First-principles data

According to GGA-PBEsol, C40 CrSi2 (P6222) (-1% uniaxial strain along [0001]) has a lowest optical-branch frequency at the BZ center (negative for an imaginary mode) of 205.4 cm^-1.

According to CHGNet 0.3.0 (machine-learned potential), Ge3Si (P21/m) (+1% biaxial strain in the (001) plane) has a lowest optical-branch frequency at the BZ center (negative for an imaginary mode) of 16.37 cm^-1.

At the MACE-MPA-0 (machine-learned potential) level, Hf3Ta2SbN6 (P3m1) shows a lowest optical-branch frequency at the BZ center (negative for an imaginary mode) of -73.73 cm^-1.

At the PET-OMAD-S (machine-learned potential) level, Sn5Hg2Se3Te4 (#44) shows a lowest optical-branch frequency at the BZ center (negative for an imaginary mode) of -25.88 cm^-1.

At the PET-OMat-S (machine-learned potential) level, Co2Pd2Fe3 (#107) (remark: doubtful: it relaxed to a cell whose proportions differ from the given one's by over 8%) shows a lowest optical-branch frequency at the BZ center (negative for an imaginary mode) of 86.15 cm^-1.

At the PET-MAD-S 1.6 (machine-learned potential) level, ScHfRuIn (#99) (remark: doubtful: it relaxed to a cell whose proportions differ from the given one's by over 8%) shows a lowest optical-branch frequency at the BZ center (negative for an imaginary mode) of 78.77 cm^-1.

According to r²SCAN, Ga5Te6 (#12) has a lowest optical-branch frequency at the BZ center (negative for an imaginary mode) of 47.53 cm^-1.

At the SevenNet-l3i5 (machine-learned potential) level, Rh2CoBi (#139) shows a lowest optical-branch frequency at the BZ center (negative for an imaginary mode) of 114.0 cm^-1.

At the SevenNet-l3i5 (machine-learned potential) level, GaIn3AlN5 (#44) shows a lowest optical-branch frequency at the BZ center (negative for an imaginary mode) of 81.59 cm^-1.

According to MACE-MPA-0 (machine-learned potential), TaW5Ti (#42) has a lowest optical-branch frequency at the BZ center (negative for an imaginary mode) of 47.41 cm^-1.

At the GGA-PBEsol level, K2TeCl4Br2 (#139) shows a lowest optical-branch frequency at the BZ center (negative for an imaginary mode) of -48.14 cm^-1, a relative permittivity εr (electronic contribution, averaged over directions) of 3.739, a n_avg (long-wavelength limit, mean over directions) of 1.934 and an extraordinary minus ordinary refractive index of 0.127.

According to PET-OMat-S (machine-learned potential), TiMoNiAl5 (#25) has a lowest optical-branch frequency at the BZ center (negative for an imaginary mode) of 132.1 cm^-1.

At the GGA-PBEsol level, Cd3ZnTe4 (#215) shows a lowest optical-branch frequency at the BZ center (negative for an imaginary mode) of 34.94 cm^-1 and an extraordinary minus ordinary refractive index of 0.000.

According to MACE-MPA-0 (machine-learned potential), Al8PAs3Sb4 (#5) has a lowest optical-branch frequency at the BZ center (negative for an imaginary mode) of 61.72 cm^-1.

According to rVV10, C5H8N4O4 (#9) (external pressure of 4 GPa) has a lowest optical-branch frequency at the BZ center (negative for an imaginary mode) of 75.03 cm^-1.

According to GGA-PBEsol, EuCu2Al (#166) has a lowest optical-branch frequency at the BZ center (negative for an imaginary mode) of 85.31 cm^-1.